Crystal  Symmetry  System  Functional  Theoretical band gap [eV]  measured
HfSi₂C₃  Imm2  -  mBEEF  0.89  -
InMnVCl₆  P312  -  LDA+U  0.00  -
Ba₂HgAsSb  P2₁/m  -  BLYP  0.27  -
AlOCl  Pmmn  -  r2SCAN+D4  6.75  -
BaPtAu4  Cmmm  at 1 GPa  HSE06  0.00  -
Ni9Ga2Ge  P-3m1  -  HISS  0.00  -
Al₂NP  P3m1  -  r2SCANh  0.49  -
γ-TiAl  P4/mmm  -2% uniaxial strain along [001]  HSE06  0.00  unstrained TiAl (phase not stated): band gap = 0 eV (metallic, no gap)